- TiMoMn₄ (F4̄3m), manganese-site iron, 1 out of 16: DFT (r2SCAN) electronic density of states near the Fermi level (within about 0.4 eV) 1.341 states/eV per atom
- MgHf₄Zn (P4/mmm), (101) face, 12.2 Å thick layer: HSEsol vacuum work function 3.36 eV